Calculated properties

Ag1 P1 S3 (C2/m) | PBE | formation energy per atom: -0.17 eV atom⁻¹
Ge1 Si5 (C2/m) | PET-OMat-S (machine-learned potential) | formation energy per atom: 0.02 eV atom⁻¹
Fe2Co2Ni (R3m) | r²SCAN | formation energy per atom: 0.02 eV atom⁻¹
Li2V3WO8 (C2/c) | PBE+U | formation energy per atom: -2.43 eV atom⁻¹
As2 S6 Ti1 Tl2 (P$\bar{3}$) | PW91 | formation energy per atom: -0.56 eV atom⁻¹
Ga1 O3 Sc1 (R3c) | SevenNet-0 (machine-learned potential) | formation energy per atom: -2.69 eV atom⁻¹
Nb1 Si4 Ti1 W2 (Pmm2) | r²SCAN | formation energy per atom: -0.19 eV atom⁻¹
Se5 Ta2 (P2/m) | PBE | formation energy per atom: -0.38 eV atom⁻¹
Be1 Cd2 (Amm2) | LDA | formation energy per atom: 0.31 eV atom⁻¹
ordered W$_{0.5}$Mo$_{0.5}$O$_{3}$ (P4mm) | PBE | formation energy per atom: -2.03 eV atom⁻¹
Cd3 Mg1 O6 Sn2 (P3m1) | PBEsol | formation energy per atom: -1.23 eV atom⁻¹
palmierite-type Ba$_{3}$P$_{2}$O$_{8}$ | MACE-MPA-0 (machine-learned potential) | formation energy per atom: -3.03 eV atom⁻¹ [experiment: formation enthalpy -998 kcal/mol (298 K)]